First-principles data

a learned potential, on a structure that it relaxed and DFT didn't predicts that In1 O6 Sc1 Te1 (P321, no. 150) (partner: Ag(001)) has a ML force field W_adh for the interface with Ag(001) (MLFF-optimised structure, not re-optimised by DFT) of 1.24 J/m2, a wetting ratio Wad/2γ with Ag(001) (ML potential at its own optimized geometry, not DFT-optimized) of 0.47 and an interfacial energy γ_int against Ag(001) computed and optimized with a machine learning interatomic potential without DFT optimization of 1.78 J/m2.